Calculated properties

Crystal	Case	Functional	Energy of S = 1 above S = 2 [kJ/mol]	Energy of S = 0 above S = 2 [kJ/mol]
gaseous Fe(tmeda)(C6H14N3)2 (C6H14N3 has SMILES CC[N-]N=NC(C)(C)C)	from the crystal with space group Pna21, 4 formula units per primitive cell, an ordered model of a disordered crystal	r2SCAN on an unrelaxed geometry taken from a crystal	84	89